Simulation summary

## tetragonal Sr₃La₄O₃ [#139]
r²SCAN+rVV10 results
formation energy from the elements: -1.75 eV per atom

## tetragonal Hf₃Os₂Sb₂ [#139]
r2SCAN meta-GGA results
formation energy from the elements: -0.53 eV per atom

## cubic Sc₆Cu₂₃ [#225]
r2SCAN meta-GGA results
formation energy from the elements: -0.18 eV per atom

## hexagonal Tc₃Ge [#194]
r2SCAN meta-GGA results
formation energy from the elements: 0.06 eV per atom

## monoclinic CsTa₅W₂Si₁₄N₂₈ [#6]
r2SCAN meta-GGA results
formation energy from the elements: -1.19 eV per atom

## K2Li3GaSe4 [Ibam]
HSE06 hybrid DFT results
formation energy from the elements: -1.29 eV per atom

## massicot (PbO)
r2SCAN meta-GGA results
formation energy from the elements: -1.24 eV per atom
measured: formation enthalpy -217.8 kJ/mol (298.15 K, yellow form)

## rhombohedral KGa₉Sn₂O₁₆ [#166]
r2SCAN meta-GGA results
formation energy from the elements: -1.98 eV per atom

## SrCa2CdS4 [Cmmm]
r2SCAN meta-GGA results
formation energy from the elements: -2.00 eV per atom

## orthorhombic Hf₂ZrN₄ [#63]
r2SCAN meta-GGA results
formation energy from the elements: -1.86 eV per atom

## cubic Au₂Rh₂O₇ [#227]
r2SCAN meta-GGA results
formation energy from the elements: -0.37 eV per atom

## Ca2MgPd2 [Immm]
r2SCAN meta-GGA results
formation energy from the elements: -0.66 eV per atom

## rhombohedral KSr₃SbO₆ [#167]
r2SCAN meta-GGA results
formation energy from the elements: -2.50 eV per atom

## orthorhombic TiV₂O₄ [#65]
r2SCAN meta-GGA results
formation energy from the elements: -2.72 eV per atom

## Ba3SrZr4O11Te [P4/nmm]
r2SCAN meta-GGA results
formation energy from the elements: -3.40 eV per atom

## hexagonal ThFe₃Hg₂ [#191]
r2SCAN meta-GGA results
formation energy from the elements: 0.20 eV per atom

## cubic HfTaTc₂ [#225]
r2SCAN meta-GGA results
formation energy from the elements: -0.56 eV per atom

## rhombohedral Ca₂AlTaO₆ [#146]
r2SCAN meta-GGA results
formation energy from the elements: -3.28 eV per atom

## Co4B6O13 [I-43m]
r²SCAN+U results
formation energy from the elements: -2.24 eV per atom

## orthorhombic SmCo₂In [#51]
r2SCAN meta-GGA results
formation energy from the elements: -0.27 eV per atom

## rhombohedral AlSiTe₃ [#148]
HSE06+D3 results
formation energy from the elements: -0.34 eV per atom

## orthorhombic ScMoB₄ [#55]
r²SCAN+rVV10 results
formation energy from the elements: -0.67 eV per atom

## SnIrBr5 [P212121], no spin
r2SCAN meta-GGA results
formation energy from the elements: -0.60 eV per atom

## tetragonal Na₅In₂Ga₃O₁₀ [#82]
r²SCAN+rVV10 results
formation energy from the elements: -1.94 eV per atom